{"formula": "Mo(110)-(2×1)-O (θ = 1/2, 3-fold hollow sites)", "case": "surface Mo atom (bonded to O and 10 Mo, and to Br of the adsorbate; 1.1 Å below the adsorbate-free surface's top heavy atom) beside reacted HBr (split into Br (on Mo) and H (on Mo)), adsorbed at a surface density of 0.89 × 10¹⁴ per cm²", "xc": "RPBE ΔSCF on r²SCAN+rVV10 geometries", "remark": "other products may be lower", "E_B(Mo 3d5/2) (E_F = 0, calibrated to one experimental line) [eV]": 228.05, "Mo 3d5/2 binding energy shift relative to the substrate peak [eV]": 0.15}